Simulation summary

compound	system	theory	remark	result
aminated monoclinic HfO2(001), with 3.8 bridging NH2 and 3.8 bridging OH per nm²	reaction N-H* + ZnEt2 → N-ZnEt* + C2H6 (first ligand exchange), simulation box cross-sectional area: 1.06 nm2	r²SCAN+rVV10	-	position of the slab's highest filled level on the vacuum scale prior to the reaction step -6.02 eV; vacuum-referenced LUMO level of the slab prior to the reaction -1.79 eV; change in the supercell dipole moment along the outward surface normal from the pre-reaction surface to the TS -0.04 e Å
gas-phase dissociative ionization e⁻ + V(NHMe)4 → V(NHMe)3⁺ + NHMe + 2 e⁻	-	ωB97M-V//ωB97X-D3(BJ)	not checked against measurements	thermochemical reaction threshold ΔE(0 K) 9.39 eV
breaking of the Si-O bond in a cluster model of SiO₂, Si(OH)₃-OSi(OH)₃, on reaction with H₃PO₄ in the aqueous phase	cluster-continuum, 1 added explicit waters, etchant at 1 M, addition–elimination via an adduct	PBE0-D3(BJ)/SMD//B3LYP-D4	this method missed its lab check	Gibbs energy of activation at 25 °C taken as the largest increase from the reactants or any preceding minimum 80.3 kJ/mol; log10 of the pseudo-first-order Eyring rate constant per bond in s⁻¹ at 25 °C and 1 mol/L etchant -1.3
amorphous oxide with a metal composition of In:Ga:Zn = 1:4:1	O atom (neighbours Ga at 1.88 Å (which has 4 O), Ga at 1.93 Å (4 O), In at 2.31 Å (6 O); 2.22 Å from the defect) at an O vacancy (charge +2; the missing O was bonded to 1 Ga and 2 Zn; nearest metals Ga at 2.2 Å, Zn at 2.4 Å, Zn at 2.6 Å, Ga at 3.2 Å and Ga at 3.5 Å)	HSE06 ΔSCF on r²SCAN geometries	not checked against measurements; a learned potential made the glass; includes a lasting rearrangement of the glass; without the cell's charged background, about 0.2 eV higher per unit of positive charge	XPS chemical shift ΔEb of the O 1s level relative to its mean in the defect-free film 0.04 eV